DFT results

compound  space group  theory  computed band-gap energy [eV]
Ga₄PNSb₂  I4̄  HSE06@PBE  1.04